Compound & Symmetry & measured & Method & Result \\
\hline
kuksite (Pb3Zn3(TeO6)(PO4)2) & - & density = 6.469 g/cm³ (trigonal, X-ray density, X-ray diffraction) & r2SCAN+rVV10 & calculated density 6.54 g/cm^3; decomposition energy ΔEd (compound minus competing phases) -17 meV/atom; energy of cohesion 4.65 eV per atom \\
Na2Bi2Ga2O7 & #147 & - & r2SCAN & calculated density 5.79 g/cm^3; decomposition energy ΔEd (compound minus competing phases) 44 meV/atom; energy of cohesion 4.20 eV per atom \\
Fe2OBr4 & #2 & - & r2SCAN+U+rVV10 & calculated density 3.73 g/cm^3; decomposition energy ΔEd (compound minus competing phases) 105 meV/atom \\
FeB4 & #137 & - & PBE & calculated density 4.86 g/cm^3; decomposition energy ΔEd (compound minus competing phases) 118 meV/atom; energy of cohesion 6.05 eV per atom \\
CuNi2O3 & #152 & - & r2SCAN & calculated density 6.87 g/cm^3; decomposition energy ΔEd (compound minus competing phases) 32 meV/atom; energy of cohesion 4.62 eV per atom \\
Lu3Zn2P3S2 & #166 & - & r2SCAN+rVV10 & calculated density 6.60 g/cm^3; decomposition energy ΔEd (compound minus competing phases) 2 meV/atom; energy of cohesion 4.87 eV per atom \\
Ba3W2Mo2O12 & #115 & - & r2SCAN+U & calculated density 7.30 g/cm^3 \\
Ir2Te3 & #60 & - & r2SCAN+rVV10 & calculated density 11.46 g/cm^3; decomposition energy ΔEd (compound minus competing phases) 43 meV/atom; energy of cohesion 4.80 eV per atom; Fermi-level density of states 0.07 per eV per atom \\
NaAg4S2I & #8 & - & r2SCAN+rVV10 & calculated density 6.08 g/cm^3; decomposition energy ΔEd (compound minus competing phases) 51 meV/atom; energy of cohesion 3.07 eV per atom \\
LiRuO3 & #182 & - & r2SCAN & calculated density 5.76 g/cm^3; energy of cohesion 4.72 eV per atom; Fermi-level density of states 0.06 per eV per atom \\
La2Ti3O9 & #107 & - & r2SCAN+U & calculated density 5.05 g/cm^3; decomposition energy ΔEd (compound minus competing phases) 161 meV/atom \\
Ba2YRuO6 & #225 & - & r2SCAN & calculated density 6.39 g/cm^3; decomposition energy ΔEd (compound minus competing phases) -71 meV/atom; energy of cohesion 5.91 eV per atom \\
CsNaSe & #129 & - & r2SCAN+rVV10 & calculated density 3.97 g/cm^3; decomposition energy ΔEd (compound minus competing phases) -53 meV/atom; energy of cohesion 2.88 eV per atom \\
In2WO6 & #136 & - & r2SCAN & calculated density 7.62 g/cm^3; decomposition energy ΔEd (compound minus competing phases) 22 meV/atom; energy of cohesion 5.35 eV per atom \\
Cs2CdSnPo4 & I-42m & - & r2SCAN+rVV10 & calculated density 6.75 g/cm^3; decomposition energy ΔEd (compound minus competing phases) -8 meV/atom; energy of cohesion 2.68 eV per atom \\
Cs2SrHgF6 & #225 & - & r2SCAN & calculated density 5.43 g/cm^3; decomposition energy ΔEd (compound minus competing phases) 25 meV/atom; energy of cohesion 3.82 eV per atom \\